Computed values

O vacancy in a stack of monoclinic HfO2(010) sandwiched between TiN(001) electrodes, at interface 1, 2.0 Å away from the last atomic plane of the electrode, bonded to 3×Hf and 1×Ti, 9.4×10¹³ cm⁻² by PBEsol (remark: one site in one model; not checked against measurements) -> E_f at the electrode's EF (O2 molecule reference) 5.48 eV, ΔE_scav for this O taking an inner N site of the electrode, with the N displaced towards or into the interface, negative if favorable 5.43 eV, O scavenging energy, site to pre-existing electrode N vacancy (negative if favorable) 1.23 eV, interface segregation energy of O from this site, nearer interface (negative if favourable) -0.01 eV
V_O in the a-Al2O3/Mo(110) stack (two Mo(110) electrodes, O excess of 6.2 nm⁻²), interface 2, a-Al2O3 side, 7.5 Å from the electrode's surface plane, site bonded to 3 Al, 8.9×10¹³ /cm² by HSE06 (remark: one site in one model; includes a wider rearrangement of the stack; a lone defect's would differ; not checked against measurements) -> E_f at the electrode's EF (O2 molecule reference) 6.30 eV, ΔE_scav for O from this site to an interstitial position in the bulk-like part of the electrode (< 0 favourable) 5.61 eV, interface segregation energy of O from this site, nearer interface (negative if favourable) 2.40 eV
substitutional La on the Zr site in the TiN(001)/m-ZrO2(010)/TiN(001) metal–insulator–metal stack, at interface 1, 2.7 Å away from the last atomic plane of the electrode, bonded to 1×N and 6×O, 9.2×10¹³ cm⁻² by PBEsol (remark: one site in one model; not checked against measurements) -> formation energy at the electrode Fermi level, referenced to dhcp La and hcp Zr -0.36 eV
N vacancy in a stack of orthorhombic Hf0.5Zr0.5O2 between TiN(111) electrodes with 5.6 more O per nm², located in the electrode at a distance of 3.5 Å from interface #1, CN = 6 (Ti), areal concentration 6.3×10¹³ cm⁻² by r2SCAN (remark: one site in one model; not checked against measurements) -> E_f at the electrode's EF (N2 molecule reference) 3.05 eV
nitrogen vacancy in a stack of a-HfO2 between two TaN(001) electrodes, interface 1, electrode-side interfacial plane, coordination 1 Hf + 5 Ta, 8.0×10^13 cm^-2 by PBEsol (remark: one site in one model; not checked against measurements) -> E_f at the electrode's EF (N2 molecule reference) 2.64 eV
F interstitial in a Ti3AlC(001)/monoclinic HfO2(001)/Ti3AlC(001) stack, d = 2.0 Å from the electrode's outermost plane, interface 1, 7.5×10¹³ cm^-2 by PBEsol (remark: one site in one model; not checked against measurements) -> E_f at the electrode's EF (F2 molecule reference) -4.80 eV
interstitial oxygen in a stack of amorphous HfO2 sandwiched between W(110) electrodes, d = 2.2 Å from the electrode's outermost plane, interface 2, 8.8×10¹³ cm^-2 by PBEsol (remark: one site in one model; includes another atom's leaving its site; includes a wider rearrangement of the stack; not checked against measurements) -> E_f at the electrode's EF (O2 molecule reference) -4.69 eV